Calculated properties

We ran DFT-HSE06 on a (11-20)-oriented GaB3N3P surface (space group P3m1) (d_slab = 7.2 Å) and found that its surface energy per unit area is -0.09 J m⁻².
When a (001)-oriented ZrCoGe surface (space group Pnma) (d_slab = 3.6 Å) is calculated with PET-OMat-S (machine-learned potential), the surface energy per unit area is 1.91 J m⁻².
We ran PET-MAD-S 1.6 (machine-learned potential) on the (001) surface of HfZr4C4 (space group I4/m) (9.3 Å film) and found that its surface energy per unit area is 1.90 J m⁻².
When the (001) surface of Ni8Sb (space group I4/mmm) (5.4 Å film) is calculated with DFT-HSE06 (remark: doubtful: it includes the strain energy of another functional's geometry), the surface energy per unit area is 1.27 J m⁻².
When the (101) surface of CaPd2Au4 (space group I4/mmm) (12.7 Å film) is calculated with DFT (LDA) (remark: doubtful: it includes the strain energy of another functional's geometry), the surface energy per unit area is 1.46 J m⁻².
When the (0001) surface of Pt2Cu (space group P63/mmc) (13.2 Å film) is calculated with DFT-r2SCAN, the surface energy per unit area is 1.11 J m⁻².
We ran DFT-HSE06 on a (110)-oriented α-Co2Si surface (d_slab = 8.8 Å) (remark: doubtful: it includes the strain energy of another functional's geometry) and found that its surface energy per unit area is 1.59 J m⁻².
We ran DFT-PBEsol on a (10-10)-oriented Sr6AlSb2 surface (space group P-62m) (d_slab = 14.9 Å) and found that its surface energy per unit area is 0.44 J m⁻².